DFT results

Compound  Symmetry  System  Method  Result
Pt3TeS2Se3  #8  -  DFT (LDA)  density of states within about 0.2 eV of the Fermi energy 0.196 states/eV per atom
CrB-type NiB  -  -4.5% [010] uniaxial strain  AM05  density of states within about 0.2 eV of the Fermi energy 0.309 states/eV per atom; Fermi-surface average of vF 4.335 10⁵ m/s; elastic strain energy 21.73 meV/atom; uniaxial stress (+ tensile, − compressive) -20.74 GPa